Crystal, Space group, Case, Theory, Cross-section σ at the first oxygen K-edge NEXAFS peak with a full 1s hole [Mb]
Sr2RhO4, I4/mmm, "element: O, hole: whole", "r2SCAN, with a whole hole", 0.453